First-principles data

RhPt [R-3m] | PET-OMat-S (machine-learned potential) | volume: 14.8 Å³/atom
GaAl$_7$N$_8$ [Pm] | GGA-PBE | static permittivity: 9.0
RuFeCTe [Pmn2$_1$] | GGA-PBEsol | energy of formation: 0.42 eV/atom
HfVRe [Imma], +1% uniaxial strain along [100] | optB88-vdW | density of states within about 0.2 eV of the Fermi level: 0.530 states/eV per atom